| Compound | Symmetry | Theory | Remark | Result |
|---|---|---|---|---|
| platinum cobalt nickel germanide PtCo₂NiGe₂ | No. 25 | vdW-DF-cx | - | density of electronic states g(E) within roughly 0.4 eV on either side of the Fermi level 1.005 states/eV per atom; spin polarisation in the vicinity of the Fermi level -41.14 %; largest single-site spin moment (m_max) 0.803 Bohr magnetons |
| Cu₃Au₃Ga₂ intermetallic | No. 69 | HSE03 | doubtful: it relaxed to a cell whose proportions differ from the given one's by over 8% | density of electronic states g(E) within roughly 0.4 eV on either side of the Fermi level 0.244 states/eV per atom; mixing enthalpy with respect to Pm-3m Cu₃Ga and Pm-3m Au₃Ga -36.29 meV per atom |